DFT results

r2SCANh gives C16H10HgN4O2 in P-1 (at 1.5 GPa) a calculated direct gap E_g,dir of 2.456 eV.

LAK predicts that TiRu2MoN4 in P-3m1 (3 GPa) has a density of states within about 0.2 eV of the Fermi energy of 0.844 states/eV per atom.

MN15-L predicts that Ga4N3P in R3m has a density of states within about 0.2 eV of the Fermi energy of 0.047 states/eV per atom.

MACE-MPA-0 (machine-learned potential) predicts that Ba4Ge2N4Br2ICl in P1 has an atomic volume of 29.3 Å³ per atom.

MACE-MPA-0 (machine-learned potential) predicts that Cs4TaV3N8 in P-4m2 (remark: without LO-TO splitting) has an ω_max(Γ) of 994 1/cm.

r2SCAN-L predicts that Ta2AlSe2 in R-3m has a calculated VBM–CBM gap of 0.00 eV.

GGA-PBEsol gives FePd6Cu in P4/mmm a net spin moment of 0.54 μB per atom.

HSE06 hybrid DFT predicts that Nb2RuCu3 in P63/mmc has a K_0 of 193 GPa.